4H-SiC (P63mc), Ga-on-C substitution, 4H polytype, hexagonal (h) C site, charge -1, no free-carrier scattering, 1e20 defects/cm³, averaged over directions / PBEsol (partly with r2SCAN force constants) + T-matrix and Boltzmann transport (remark: the same calculation in r2SCAN missed its lab check on dopants that give free carriers; the defect's scattering is probably a little low) / lattice thermal conductivity at room temperature with defect scattering from force-constant changes only: 250 W/m·K